First-principles data

| Compound | Space group | Case | Theory | Result |
|---|---|---|---|---|
| rhombohedral Al3InP2As2 | R3m, No. 160 | Si at the P position (SiP) (next to 1 Al and 3 In), 1/8 substitution | r2SCAN meta-GGA | unit-cell parameter a 4.012 Å; c 39.72 Å; mean distance between the dopant and its 4 nearest neighbours 2.507 Å; per-atom volume change ΔV/V_0 0.479 % |
| monoclinic Al7Ni5Ca | C2, No. 5 | Ga at the Al position (GaAl) (next to 6 Al and 4 Ni), 1/14 substitution | r2SCAN meta-GGA | unit-cell parameter a 9.914 Å; length of lattice vector b 8.436 Å; c 4.957 Å; mean distance between the dopant and its 10 nearest neighbours 2.602 Å; per-atom volume change ΔV/V_0 -0.149 % |
| orthorhombic PtKRbTe2 | Imm2, No. 44 | - | HSE06 hybrid DFT | unit-cell parameter a 4.005 Å; length of lattice vector b 8.088 Å; c 10.62 Å; mass density 5.552 g/cc; ⟨d_NN⟩ 3.027 Å; average distance from Rb to its 17 nearest neighbors 4.095 Å |
| monoclinic AlGa2P3 | Pm, No. 6 | Si at the Al position (SiAl) (site 1 of 2), 1/4 substitution | r2SCAN meta-GGA | unit-cell parameter a 6.694 Å; length of lattice vector b 3.856 Å; c 9.366 Å; mean distance between the dopant and its 4 nearest neighbours 2.296 Å; per-atom volume change ΔV/V_0 -1.079 % |
| orthorhombic zirconium monogermanide (ZrGe) | Pnma, No. 62 | Ta at the Zr position (TaZr), 1/16 substitution | r2SCAN meta-GGA | unit-cell parameter a 7.076 Å; length of lattice vector b 3.905 Å; c 5.394 Å; mean distance between the dopant and its 7 nearest neighbours 2.792 Å; per-atom volume change ΔV/V_0 -0.917 % |
| orthorhombic In3NP2 | Imm2, No. 44 | Si at the P position (SiP), 1/10 substitution | r2SCAN meta-GGA | unit-cell parameter a 3.899 Å; length of lattice vector b 12.00 Å; c 5.640 Å; mean distance between the dopant and its 4 nearest neighbours 2.555 Å; per-atom volume change ΔV/V_0 0.442 % |
| orthorhombic Ni3MnCa2As4 | C222, No. 21 | - | DFT (PBEsol) | unit-cell parameter a 5.763 Å; length of lattice vector b 5.781 Å; c 9.749 Å |
| PdCo2Ta4Se12 | C2/m | - | r²SCAN+D3(BJ) | unit-cell parameter a 13.07 Å; length of lattice vector b 3.400 Å; c 19.17 Å; mass density 7.799 g/cc; ⟨d_NN⟩ 2.445 Å; conventional unit-cell parameter β 108.6 ° |
| HfSnS3Se | P-1 | Cl substituting for S (site 1 of 3), 1 in 12 | r²SCAN+D3(BJ) | unit-cell parameter a 3.685 Å; length of lattice vector b 6.397 Å; c 12.60 Å; mean distance between the dopant and its 3 nearest neighbours 2.747 Å; per-atom volume change ΔV/V_0 1.010 % |
| Pb8Sn2Se5Te5 | P1 | S substituting for Se (site 3 of 5), 1 in 10 | DFT (PBEsol) | unit-cell parameter a 4.407 Å; length of lattice vector b 7.633 Å; c 18.18 Å; mean distance between the dopant and its 6 nearest neighbours 3.002 Å; per-atom volume change ΔV/V_0 -0.416 % |
| tetragonal CoVSrP2 | I-4m2, No. 119 | - | r2SCAN meta-GGA | unit-cell parameter a 3.835 Å; c 12.14 Å |
| Ba3Pt3Ga | P-1 | - | r2SCAN meta-GGA | unit-cell parameter a 4.482 Å; length of lattice vector b 6.373 Å; c 15.05 Å |
| CaZrSi2O7 | C2 | Al substituting for Si, 1 in 6 | r2SCAN meta-GGA | unit-cell parameter a 6.831 Å; length of lattice vector b 8.783 Å; c 4.739 Å; mean distance between the dopant and its 4 nearest neighbours 1.745 Å; per-atom volume change ΔV/V_0 1.614 % |
| trigonal Mo2ZnMgN4 | P-3m1, No. 164 | O at the N position (ON) (next to 3 Mg and 3 Mo), 1/16 substitution | r2SCAN meta-GGA | unit-cell parameter a 2.893 Å; c 10.90 Å; mean distance between the dopant and its 6 nearest neighbours 2.178 Å; per-atom volume change ΔV/V_0 0.299 % |
| tetragonal Ga2Pt9Nb | P4/mmm, No. 123 | Si at the Ga position (SiGa), 1/4 substitution | r2SCAN meta-GGA | unit-cell parameter a 3.951 Å; c 11.75 Å; mean distance between the dopant and its 12 nearest neighbours 2.825 Å; per-atom volume change ΔV/V_0 0.500 % |
| Ru2Ni5Ge2Si2 | P3m1 | Cu substituting for Ni (next to 1 Ge, 3 Ni, 6 Ru and 4 Si), 1 in 15 | r2SCAN meta-GGA | unit-cell parameter a 3.946 Å; c 10.13 Å; mean distance between the dopant and its 14 nearest neighbours 2.647 Å; per-atom volume change ΔV/V_0 0.410 % |
| NaCl-type plutonium selenide | - | Ta at the Pu position (TaPu), 1/16 substitution | DFT (PBEsol) | unit-cell parameter a 5.730 Å; mean distance between the dopant and its 6 nearest neighbours 2.753 Å; per-atom volume change ΔV/V_0 -1.984 % |
| tetragonal Bi2MgO6 | P42/mnm, No. 136 | Li at the Bi position (LiBi), 1/8 substitution | r2SCAN meta-GGA | unit-cell parameter a 4.856 Å; c 9.677 Å; mean distance between the dopant and its 6 nearest neighbours 2.071 Å; per-atom volume change ΔV/V_0 -0.305 % |
| rhombohedral AcCsTe2 | R-3m, No. 166 | Sb at the Te position (SbTe), x_Sb = 25% | r2SCAN meta-GGA | unit-cell parameter a 4.857 Å; c 27.55 Å; per-atom volume change ΔV/V_0 0.401 % |
| tetragonal Bi5GaBa2 | I4mm, No. 107 | Sb at the Bi position (SbBi) (12-fold site), 1/20 substitution | DFT (PBEsol) | unit-cell parameter a 6.947 Å; c 10.73 Å; mean distance between the dopant and its 12 nearest neighbours 3.730 Å; per-atom volume change ΔV/V_0 1.252 % |
| tetragonal Pt2ScY | P4/mmm, No. 123 | - | r2SCAN meta-GGA | unit-cell parameter a 3.386 Å; c 6.786 Å; mass density 11.19 g/cc; ⟨d_NN⟩ 2.891 Å; average distance from Y to its 14 nearest neighbors 3.183 Å |
| Sc6Ru5Co | Immm | - | r2SCAN meta-GGA | unit-cell parameter a 4.497 Å; length of lattice vector b 6.369 Å; c 13.47 Å; mass density 7.181 g/cc; ⟨d_NN⟩ 2.742 Å; smallest interatomic separation 2.728 Å |
| BiPdCa | - | film, in (110) orientation,, thickness t ≈ 7 Å | DFT (PBEsol) | unit-cell parameter a 4.734 Å; length of lattice vector b 6.696 Å; ⟨d_NN⟩ 2.800 Å; out-of-plane distance between the outermost atoms 4.760 Å |
| triclinic La6As3TeSe2 | P-1, No. 2 | - | r2SCAN meta-GGA | unit-cell parameter a 4.383 Å; length of lattice vector b 8.834 Å; c 9.854 Å |